1. isolated Pt(ads) on biaxially strained Al(111) (ε = −1.5%, compressive): transition-state theory on r²SCAN+rVV10 (remark: not checked against measurements; only a scale, as the barrier is under 3 kT) single-path hopping rate in the most favorable direction at 250 °C 2.6e+11 s⁻¹, single-path hopping rate in the most favorable direction at 400 °C 4.3e+11 s⁻¹
2. gaseous GeH3(hmds), name: (bis(trimethylsilyl)amino)germane: PBE0-D3(BJ)//ωB97X-D3(BJ) (remark: not checked against measurements; the ion is at best metastable) EA_adiab -0.44 eV, VDE of the anion 1.68 eV
3. a-InGaZnO4 (6.9 OH/nm²), band of the bend of OH bonded to Ga and In (the highest in wavenumber of 4 such; one mode per cell) at the reacting site before the step O-SiH2(NEt2)* + H2O → O-SiH2(OH)* + HNEt2 (earlier: SiH2(NEt2)2 binds at O-H and loses NEt2 as HNEt2), 1.2 nm² cell: DFT (PBEsol) (remark: not checked against measurements; one small patch, and a learned potential made the glass) integrated IR absorption intensity per cell, polarised along the surface normal 17 km/mol
4. polar orthorhombic ZrO2 (space group 29) with cation-site Zn at 3.12% and compensating O vacancies on 1.56% of the O sublattice, (111) film at -2% biaxial strain, one quasi-random Zr31ZnO63 cell, uniform polarization reversal with the polar and spacer layers swapping roles: r²SCAN+rVV10 mean anion travel with respect to the cation sublattice 0.577 Å, path-averaged dynamical charge of the anion -1.97 e
5. zinc-blende AlAs in F-43m, Cr on Al's site, charge -1, 4 unpaired electrons: DFT (r2SCAN) on-site spring constant k_min of chromium in the most compliant direction 6.8 eV/Å², intermediate principal on-site spring constant k_mid of chromium 9.0 eV/Å², on-site force constant of Cr along the stiffest direction 9.0 eV/Å²
6. free-standing rutile (P42/mnm) GeO2(101) slab with 10 cation layers, bare: r²SCAN+rVV10 (remark: this method missed its lab check) cation interlayer relaxation Δd_1,2 vs. bulk (counted from the surface inward, top and bottom averaged) -0.3 %, cation interlayer relaxation Δd_2,3 vs. bulk (counted from the surface inward, top and bottom averaged) 0.4 %, cation interlayer relaxation Δd_3,4 vs. bulk (counted from the surface inward, top and bottom averaged) -0.1 %, cation interlayer relaxation Δd_4,5 vs. bulk (counted from the surface inward, top and bottom averaged) 0.0 %, cation interlayer relaxation Δd_5,6 vs. bulk (counted from the surface inward, top and bottom averaged) 0.0 %
7. gaseous SnCl3(OEt), name: trichloro(ethoxo)tin: binary-encounter-Bethe (BEB) theory on G0W0 levels//ωB97X-D3(BJ) (remark: not checked against measurements) total EI cross section (12 eV) 0.101 Å², total EI cross section (15 eV) 2.21 Å², total EI cross section (20 eV) 7.08 Å², total EI cross section (30 eV) 13.9 Å², total EI cross section (50 eV) 19.4 Å², total EI cross section (70 eV) 20.5 Å²
8. alpha-Al2O3, pair made of a carbon substitutional on oxygen and a hafnium substitutional on aluminum (C_O–Hf_Al), charge 0, spin 1/2, about C1 symmetry, nucleus: Hf with 5 O at 1.99 to 2.15 Å and 1 C at 2.05 Å, part of the defect, 2.05 Å from the atom with the most spin: PBEsol on HSE06 geometries (remark: the isotropic part lacks core polarization) ¹⁷⁷Hf Fermi contact hyperfine interaction 207 MHz, axial part (A∥ − A_iso)/2 of the ¹⁷⁷Hf hyperfine tensor 21.3 MHz